r²SCAN run on orthorhombic GeSi₅ in Pmm2, silicon-site gallium (site 1 of 7), 1 in 40 finished: lattice constant a = 3.868 Å, unit-cell parameter b = 11.65 Å, c-axis lattice parameter = 5.484 Å, average distance from the dopant site to its 4 nearest neighbors = 2.396 Å, volume change per atom = 0.256 %
GGA-PBEsol run on Ge7S2SeTe4 in Cm (remark: doubtful: the cells may differ in a second way, such as a distortion that only some of them made, so their differences needn't come from the stated change) finished: lattice constant a = 7.190 Å, unit-cell parameter b = 4.034 Å, c-axis lattice parameter = 22.97 Å
GGA-PBEsol run on triclinic Ge₂SbTe₄ in P1̄, tellurium-site chlorine (5-fold site), 1 in 20 finished: lattice constant a = 4.057 Å, unit-cell parameter b = 7.103 Å, c-axis lattice parameter = 8.208 Å, average distance from the dopant site to its 5 nearest neighbors = 3.052 Å, volume change per atom = 0.442 %
r²SCAN run on orthorhombic In-Sn compound InSn in Pmmn finished: lattice constant a = 3.464 Å, unit-cell parameter b = 4.477 Å, c-axis lattice parameter = 6.931 Å, density ρ = 7.216 g/cc, nearest-neighbor distance averaged over all atoms = 3.305 Å, min. internuclear distance = 3.302 Å
r²SCAN+D3(BJ) run on trigonal ZrSnS₂Se₂ in P3̄m1 finished: lattice constant a = 3.727 Å, c-axis lattice parameter = 12.04 Å
r²SCAN run on tetragonal Hf-Zr-Zn compound HfZrZn₂ in P4/mmm, zirconium-site niobium, 1 in 8 finished: lattice constant a = 3.290 Å, c-axis lattice parameter = 6.585 Å, average distance from the dopant site to its 8 nearest neighbors = 2.864 Å, volume change per atom = -0.888 %
r²SCAN run on monoclinic Ga₄NAs₃ in Pm finished: lattice constant a = 6.228 Å, unit-cell parameter b = 3.796 Å, c-axis lattice parameter = 6.593 Å
r²SCAN run on Pt2Ge in P31m finished: lattice constant a = 6.720 Å, c-axis lattice parameter = 3.567 Å
GGA-PBEsol run on B2 cobalt monoaluminide in Pm3̄m, aluminum-site manganese, 3.12% Mn finished: lattice constant a = 2.823 Å, average distance from the dopant site to its 8 nearest neighbors = 2.445 Å, volume change per atom = 0.006 %
r²SCAN+D3(BJ) run on trigonal Hf₂ZrS₄Se₂ in P3m1 finished: lattice constant a = 3.683 Å, c-axis lattice parameter = 17.95 Å
HSE run on Mg23MnB8N24 in I4mm finished: lattice constant a = 8.722 Å, c-axis lattice parameter = 15.69 Å
r²SCAN run on trigonal barium yttrium copper germanide (BaYCu₂Ge₂) in P3̄m1 finished: lattice constant a = 4.352 Å, c-axis lattice parameter = 8.117 Å
r²SCAN run on Zr2Ta2AlC3 in P3m1 finished: lattice constant a = 3.218 Å, c-axis lattice parameter = 24.79 Å
r²SCAN run on Co7Pd in P-6m2 finished: lattice constant a = 5.062 Å, c-axis lattice parameter = 4.070 Å
HSE run on ilmenite-type ZnSiO3 in R-3, Sn substituting for Si, 12.5% Sn finished: lattice constant a = 4.819 Å, c-axis lattice parameter = 13.87 Å, average distance from the dopant site to its 6 nearest neighbors = 2.021 Å, volume change per atom = 3.635 %
r²SCAN run on orthorhombic ditantalum pentoxide in Pmmn, tantalum-site aluminum, 25% Al finished: lattice constant a = 3.810 Å, unit-cell parameter b = 12.70 Å, c-axis lattice parameter = 3.846 Å, average distance from the dopant site to its 6 nearest neighbors = 1.906 Å, volume change per atom = -3.732 %